Crystal & Symmetry & Method & Minimum first-shell coordination distance d$_{min}$ of La [Å] & Distance from La to its farthest first-shell neighbor [Å] \\
\hline
TiLa$_{2}$CaO$_{6}$ & P2$_{1}$/c & PBEsol & 2.358 & 2.945 \\